crystal & space group & system & theory & remark & result \\
\hline
Pb$_3$CdSeTe$_3$ & Pmmm, #47 & -3.6% uniaxial strain along [010], other dimensions held & DFT (PBEsol) & doubtful & energy relative to the unstrained cell 17.39 meV/atom \\
In2Ga2P2SbAs & Cm & - & PBE0 & - & calculated band gap 1.26 eV \\
Zn$_2$SeTe & R3m, #160 & - & SCAN & - & energy of formation -0.60 eV/atom \\
Ru$_2$RhNiAl$_4$ & R$\bar{3}$m, #166 & - & PET-OMat-S (machine-learned potential) & - & bulk modulus 187 GPa \\
Zn$_2$Sc$_3$AlO$_8$ & R$\bar{3}$m, #166 & - & DFT (PBE) & - & mean electron mass 0.39 m_e \\
InAl7P8 & R3m & - & DFT (PBEsol) & - & energy of formation -0.52 eV/atom \\
cubic PbTiO$_3$ & Pm$\bar{3}$m, #221 & started as Pmmm & DFT (PBE) & - & energy relative to the Pm-3m structure 0.00 meV/atom \\
MgCdSn$_2$Sb$_4$ & I$\bar{4}$, #82 & - & PET-OMat-S+D3(BJ) (machine-learned potential) & - & energy of formation 0.00 eV/atom \\